Simulation summary

[DFT-r2SCAN] tetragonal MgPb3S2SeTe [#107], -0.8% strain applied along the [110] axis: calculated band gap = 0.93 eV